InAlGa2P3As (space group Pm)
functional: r²SCAN
hole effective mass (harmonic mean over directions): 0.268 m0
shear modulus (VRH average): 46.29 GPa
E_VRH: 116.3 GPa
InGa3P3As–InAl3P3As mixing energy (Pm endmembers as reference): -0.987 meV per atom
ν (Hill average): 0.256
Vickers hardness H_V from an empirical formula: 6.989 GPa

ordered MoTe1.25S0.75 (space group Cm, monoclinic)
functional: GLLB-SC
hole effective mass (harmonic mean over directions): 2.155 m0

HfSnS4 (space group C2/c)
functional: rVV10
hole effective mass (harmonic mean over directions): 0.581 m0
shear modulus (VRH average): 19.92 GPa
E_VRH: 50.42 GPa
ν (Hill average): 0.265

GaN4PZn2 (space group I-4, tetragonal)
functional: LDA
hole effective mass (harmonic mean over directions): 0.977 m0

FrNa2P (space group Pmmn, orthorhombic)
functional: SCAN+rVV10
hole effective mass (harmonic mean over directions): 1.234 m0

BiSb7S12 (space group Pm)
functional: rev-vdW-DF2
hole effective mass (harmonic mean over directions): 2.140 m0
Sb2S3–Bi2S3 mixing energy (Pnma endmembers as reference): 1.584 meV per atom

Al3GaMn3O12Y (space group R-3, rhombohedral)
functional: PBEsol
remark: not the ground state
hole effective mass (harmonic mean over directions): 2.458 m0
shear modulus (VRH average): 125.8 GPa
E_VRH: 317.3 GPa
highest Gamma-point phonon wavenumber of the calculated cell: 677.4 cm-1
maximum spin magnetic moment on a single atom: 3.333 μ_B
YMn3Al4O12–YMn3Ga4O12 mixing energy (Im-3 endmembers as reference): 2.885 meV per atom

RbAlO2 (rubidium aluminate) (space group I-42d, tetragonal)
functional: r²SCAN
hole effective mass (harmonic mean over directions): 1.835 m0